First-principles data

single Cu adatom at a B-type step on Cu(111) with Ge in every other edge site / transition-state theory on r2SCAN+rVV10 (remark: this method missed its lab check on barriers; the added element's arrangement is assumed; only a scale, as the barrier is under 3 kT) / rate per path of hopping on the terrace (250 °C): 2.1e+11 s⁻¹ / rate per path of hopping on the terrace (400 °C): 3.5e+11 s⁻¹